crystal	space group	system	functional	remark	result
Cu (copper)	#225	random substitution of copper by fluorine, N_defects/N_sites = 12.0/100	r2SCAN on PBEsol geometries	the lattice partly rebuilt itself on relaxing	approx. Cu share of PDOS(EF) 96 %; approx. F share of PDOS(EF) 4 %
gaseous WHEt5	-	name: pentaethylhydridotungsten	binary-encounter-Bethe (BEB) theory on G0W0 levels//ωB97X-D3(BJ)	not checked against measurements	total electron-impact ionization cross section Q_ion(10 eV) 0.647 Å²; total electron-impact ionization cross section Q_ion(12 eV) 2.37 Å²; total electron-impact ionization cross section Q_ion(15 eV) 7.04 Å²; total electron-impact ionization cross section Q_ion(20 eV) 16.3 Å²; total electron-impact ionization cross section Q_ion(30 eV) 28.9 Å²; total electron-impact ionization cross section Q_ion(50 eV) 38.1 Å²